First-principles data

* Pd12Te [R-3], (11-20) surface: PBEsol surface energy 1.65 J/m2
* MgIn2GeN4 [I-42m], (102) surface: r2SCAN surface energy 1.73 J/m2